DFT results

According to LAK on r²SCAN geometries, a Ga atom (bonded to 5 O; to 6 O without the defect; 2.25 Å from the defect) at an O vacancy holding one H (charge +1; as H on metal; the missing O was bonded to 2 In, 1 Ga and 1 Zn; nearest metals In at 2.0 Å, Zn at 2.1 Å, Ga at 2.2 Å, In at 2.8 Å and Zn at 3.2 Å) in amorphous InGaZnO4 (remark: such values missed their lab check; a learned potential made the glass) has a ⁷¹Ga quadrupole coupling constant (C_Q) of 19.6 MHz.
At the HSE06 on r²SCAN geometries level, a Ga atom (bonded to 4 O at 1.82 to 1.85 Å) in a-InGaZnO (In:Ga:Zn = 1:2:1) (no defects, quench #2) (remark: such values missed their lab check; a learned potential made the glass) shows a ⁷¹Ga quadrupole coupling constant (C_Q) of -5.9 MHz.
According to DFT (r2SCAN), a Ga atom (bonded to 4 O; 2.67 Å from the defect) at interstitial H (charge +1; as a hydroxyl; nearest metals Zn at 2.5 Å, In at 2.5 Å, In at 2.6 Å, Ga at 2.7 Å and In at 3.1 Å) in amorphous In-Ga-Zn oxide (In:Ga:Zn = 2:1:1) (remark: such values missed their lab check; a learned potential made the glass) has a ⁷¹Ga quadrupole coupling constant (C_Q) of 14.4 MHz and a quadrupolar asymmetry of 0.82.
At the LAK on r²SCAN geometries level, a Ga atom (bonded to 6 O; to 5 O without the defect; 3.95 Å from the defect) at an O vacancy holding one H (charge -1; as H on metal; the missing O was bonded to 3 In and 1 Ga; nearest metals Ga at 1.3 Å, In at 1.7 Å, In at 2.6 Å, In at 2.6 Å and In at 3.7 Å) in amorphous In-Ga mixed oxide with a molar In-to-Ga ratio of 3:1 (remark: such values missed their lab check; a learned potential made the glass; metals trap two of the electrons, and in HSE06 such forms are almost never as stable as charge +1) shows a ⁷¹Ga quadrupole coupling constant (C_Q) of -4.6 MHz.
According to HSE06 on r²SCAN geometries, a Ga atom (bonded to 4 O; 2.70 Å from the defect) at interstitial H (charge -1; as H on metal; nearest metals In at 1.8 Å, Ga at 2.7 Å, Ga at 2.7 Å, Zn at 2.8 Å and Zn at 2.9 Å) in a-InGaZnO (In:Ga:Zn = 1:3:2) (remark: such values missed their lab check; a learned potential made the glass; usually not the lowest form at this charge) has a ⁷¹Ga quadrupole coupling constant (C_Q) of -13.1 MHz.
According to LAK on r²SCAN geometries, a Ga atom (bonded to 5 O; to 4 O without the defect; 3.89 Å from the defect) at an O vacancy holding one H (charge -1; as H on metal; the missing O was bonded to 3 Ga; nearest metals Ga at 2.1 Å, Ga at 2.2 Å, Ga at 2.3 Å, Ga at 3.1 Å and Ga at 3.7 Å) in amorphous In-Ga oxide (In:Ga = 1:5) (remark: such values missed their lab check; a learned potential made the glass; metals trap two of the electrons, and in HSE06 such forms are almost never as stable as charge +1; includes a lasting rearrangement of the glass) has a ⁷¹Ga quadrupole coupling constant (C_Q) of 24.2 MHz.
At the DFT (r2SCAN) level, a Ga atom (bonded to 5 O; 3.18 Å from the defect) at an O vacancy (charge +2; the missing O was bonded to 1 In and 2 Ga; nearest metals In at 2.1 Å, Ga at 2.2 Å, Ga at 2.3 Å, Ga at 2.7 Å and Ga at 3.2 Å) in amorphous In-Ga mixed oxide with a molar In-to-Ga ratio of 1:1 (remark: such values missed their lab check; a learned potential made the glass; includes a lasting rearrangement of the glass) shows a ⁷¹Ga quadrupole coupling constant (C_Q) of 25.8 MHz and a quadrupolar asymmetry of 0.40.
According to LAK on r²SCAN geometries, a Ga atom (bonded to 4 O; 3.52 Å from the defect) at an O vacancy (charge 0; the missing O was bonded to 1 In and 3 Zn; nearest metals In at 1.7 Å, Zn at 2.0 Å, Zn at 2.3 Å, Zn at 2.5 Å and Zn at 3.4 Å) in amorphous In-Ga-Zn oxide (In:Ga:Zn = 3:1:2) (remark: such values missed their lab check; a learned potential made the glass; it may ionize in a larger cell) has a ⁷¹Ga quadrupole coupling constant (C_Q) of 14.2 MHz.
According to DFT (r2SCAN), a Ga atom (bonded to 4 O; to 5 O without the defect; 3.70 Å from the defect) at interstitial H (charge -1; as a hydroxyl; nearest metals Zn at 2.4 Å, Ga at 2.4 Å, Ga at 2.9 Å, Ga at 3.1 Å and Ga at 3.6 Å) in amorphous Ga-Zn oxide (Ga:Zn = 5:1) (remark: such values missed their lab check; a learned potential made the glass; metals trap two of the electrons, and in HSE06 such forms are almost never as stable as charge +1; includes a lasting rearrangement of the glass) has a ⁷¹Ga quadrupole coupling constant (C_Q) of -18.9 MHz and a quadrupolar asymmetry of 0.36.
According to r²SCAN with semicore states, a Ga atom (bonded to 5 O at 1.87 to 2.05 Å) in a-InGaZnO (In:Ga:Zn = 2:3:1) (no defects, quench #2) (remark: such values missed their lab check; a learned potential made the glass) has a ⁷¹Ga quadrupole coupling constant (C_Q) of -21.0 MHz.
At the LAK on r²SCAN geometries level, a Ga atom (bonded to 4 O; 3.74 Å from the defect) at interstitial H (charge -1; as a hydroxyl; nearest metals Zn at 2.6 Å, In at 2.6 Å, In at 2.7 Å, Ga at 2.8 Å and Ga at 3.1 Å) in amorphous In-Ga-Zn oxide (In:Ga:Zn = 4:2:3) (remark: such values missed their lab check; a learned potential made the glass; it may ionize in a larger cell; metals trap two of the electrons, and in HSE06 such forms are almost never as stable as charge +1) shows a ⁷¹Ga quadrupole coupling constant (C_Q) of 19.4 MHz.
According to HSE06 on r²SCAN geometries, a Ga atom (bonded to 4 O; 3.40 Å from the defect) at interstitial H (charge +1; as a hydroxyl; nearest metals Zn at 2.5 Å, Zn at 2.5 Å, Zn at 2.5 Å, In at 2.6 Å and Zn at 3.1 Å) in a-InGaZnO (In:Ga:Zn = 1:3:6) (remark: such values missed their lab check; a learned potential made the glass) has a ⁷¹Ga quadrupole coupling constant (C_Q) of -17.0 MHz.
According to LAK on r²SCAN geometries, a Ga atom (bonded to 5 O; 3.43 Å from the defect) at interstitial H (charge -1; as H on metal; nearest metals Zn at 1.6 Å, In at 2.3 Å, In at 2.6 Å, Ga at 3.4 Å and In at 3.6 Å) in a-InGaZnO (In:Ga:Zn = 2:2:1) (remark: such values missed their lab check; a learned potential made the glass; usually not the lowest form at this charge) has a ⁷¹Ga quadrupole coupling constant (C_Q) of 19.8 MHz.
At the r²SCAN with semicore states level, a Ga atom (bonded to 6 O at 1.90 to 2.20 Å) in amorphous Ga-Zn mixed oxide with a molar Ga-to-Zn ratio of 2:1 (no defects, quench #2) (remark: such values missed their lab check; a learned potential made the glass) shows a ⁷¹Ga quadrupole coupling constant (C_Q) of -19.4 MHz.
According to r²SCAN with semicore states, a Ga atom (bonded to 4 O at 1.80 to 1.92 Å) in a-InGaZnO (In:Ga:Zn = 1:1:2) (no defects, quench #1) (remark: such values missed their lab check; a learned potential made the glass) has a ⁷¹Ga quadrupole coupling constant (C_Q) of 19.3 MHz.
According to HSE06 on r²SCAN geometries, a Ga atom (with a share of the trapped electrons; neighbours O at 1.85, 1.88 and 2.08 Å; nearest metal In at 2.65 Å; 3.49 Å from the defect) at interstitial H (charge -1; as a hydroxyl; nearest metals Ga at 2.4 Å, In at 2.4 Å, Ga at 2.6 Å, Ga at 2.7 Å and Ga at 3.3 Å) in a-InGaZnO (In:Ga:Zn = 1:4:1) (remark: such values missed their lab check; a learned potential made the glass; metals trap two of the electrons, and in HSE06 such forms are almost never as stable as charge +1; includes a lasting rearrangement of the glass) has a ⁷¹Ga quadrupole coupling constant (C_Q) of -32.0 MHz and a quadrupolar asymmetry of 0.82.
At the DFT (r2SCAN) level, a Ga atom (bonded to 5 O at 1.89 to 1.99 Å) in a-InGaZnO (In:Ga:Zn = 5:1:6) (no defects, quench #3) (remark: such values missed their lab check; a learned potential made the glass; the sign means little, as η is near 1) shows a ⁷¹Ga quadrupole coupling constant (C_Q) of -12.7 MHz and a quadrupolar asymmetry of 0.93.
At the DFT (r2SCAN) level, a Ga atom (bonded to 5 O; 2.41 Å from the defect) at interstitial H (charge -1; as a hydroxyl; nearest metals Ga at 2.4 Å, Ga at 2.4 Å, Ga at 2.8 Å, Ga at 3.2 Å and Ga at 3.4 Å) in amorphous Ga2O3 (remark: such values missed their lab check; a learned potential made the glass; metals trap two of the electrons, and in HSE06 such forms are almost never as stable as charge +1; includes a lasting rearrangement of the glass) shows a ⁷¹Ga quadrupole coupling constant (C_Q) of 5.7 MHz and a quadrupolar asymmetry of 0.30.
According to DFT (r2SCAN), a Ga atom (bonded to 4 O; 3.54 Å from the defect) at interstitial H (charge +1; as a hydroxyl; nearest metals Ga at 2.4 Å, Ga at 2.5 Å, Ga at 2.5 Å, Zn at 2.6 Å and Zn at 2.7 Å) in amorphous Ga-Zn mixed oxide with a molar Ga-to-Zn ratio of 1:1 (remark: such values missed their lab check; a learned potential made the glass) has a ⁷¹Ga quadrupole coupling constant (C_Q) of -11.2 MHz and a quadrupolar asymmetry of 0.89.
At the DFT (r2SCAN) level, a Ga atom (bonded to 5 O; 3.36 Å from the defect) at an O vacancy holding one H (charge +1; as H on metal; the missing O was bonded to 2 In and 2 Zn; nearest metals Zn at 1.8 Å, Zn at 1.9 Å, In at 2.2 Å, In at 2.6 Å and Ga at 3.4 Å) in a-InGaZnO (In:Ga:Zn = 2:1:2) (remark: such values missed their lab check; a learned potential made the glass) shows a ⁷¹Ga quadrupole coupling constant (C_Q) of -13.0 MHz and a quadrupolar asymmetry of 0.56.
According to HSE06 on r²SCAN geometries, a Ga atom (bonded to 4 O; 3.68 Å from the defect) at an O vacancy (charge +2; the missing O was bonded to 4 Zn; nearest metals Zn at 2.1 Å, Zn at 2.4 Å, Zn at 2.5 Å, Zn at 2.9 Å and Ga at 3.0 Å) in amorphous Ga-Zn oxide (Ga:Zn = 1:2) (remark: such values missed their lab check; a learned potential made the glass; includes a lasting rearrangement of the glass) has a ⁷¹Ga quadrupole coupling constant (C_Q) of 19.2 MHz.
According to HSE06 on r²SCAN geometries, a Ga atom (bonded to 6 O; 3.72 Å from the defect) at an O vacancy (charge 0; the missing O was bonded to 2 In and 1 Ga; nearest metals Ga at 1.6 Å, In at 1.9 Å, In at 2.4 Å, Ga at 3.0 Å and Ga at 3.4 Å) in amorphous In-Ga mixed oxide with a molar In-to-Ga ratio of 1:2 (remark: such values missed their lab check; a learned potential made the glass) has a ⁷¹Ga quadrupole coupling constant (C_Q) of -23.3 MHz.
According to LAK on r²SCAN geometries, a Ga atom (bonded to 4 O; 2.95 Å from the defect) at interstitial H (charge -1; as a hydroxyl; nearest metals Zn at 2.5 Å, Zn at 2.6 Å, Zn at 2.6 Å, In at 2.9 Å and In at 2.9 Å) in a-InGaZnO (In:Ga:Zn = 5:1:3) (remark: such values missed their lab check; a learned potential made the glass; metals trap two of the electrons, and in HSE06 such forms are almost never as stable as charge +1; includes a lasting rearrangement of the glass) has a ⁷¹Ga quadrupole coupling constant (C_Q) of -12.7 MHz.